First-principles data

WTiSe3Te (P3m1), -3% biaxial strain in the (0001) plane by r2SCAN+D3(BJ) (remark: without LO-TO splitting) -> top zone-centre optical mode 359 cm^-1
HgCd4Se5 (R3m) by GGA-PBEsol -> atomic volume 28.3 Å3/atom